Simulation summary

Within transition-state theory on HSE06-D3(BJ)//r2SCAN+rVV10 with a CCSD(T) cluster correction, the reaction O-ZnMe* + NH3 → O-Zn(NH2)* + CH4 (co-reactant's ligand exchange; following O-H* + ZnMe2 → O-ZnMe* + CH4; the grafted Zn is bonded to one O of the surface) on low-cristobalite SiO₂(101) carrying 4.9 single (Q³) SiOH groups per 100 Å² (calculated in a cell of 1.63 square nanometers) (remark: r2SCAN+rVV10 missed its lab check on barriers) is found to have a log10 of the rate constant of crossing the barrier in s⁻¹ (from the adsorbed state, 400 °C) of 4.3.
the gas-phase adduct of PtF₆ with CH₃OH preceding protonolysis to Pt(CH₃O)F₅ and HF (triplet spin state) was studied in ωB97X-D3(BJ), where its Pt-F distance (bond that the reaction breaks) equals 2.04 Å, its Pt-F Mayer bond order (bond that the reaction breaks) equals 0.41, its H-O distance (bond that the reaction breaks) equals 1.26 Å, its H-O Mayer bond order (bond that the reaction breaks) equals 0.45, its Pt-O distance (bond that the reaction forms) equals 3.70 Å and its Pt-O Mayer bond order (bond that the reaction forms) equals 0.00.